Simulation summary

When Pd3Ag4 (Immm, no. 71) is calculated with BEEF-vdW, the calculated band gap E_g is 0.0 eV.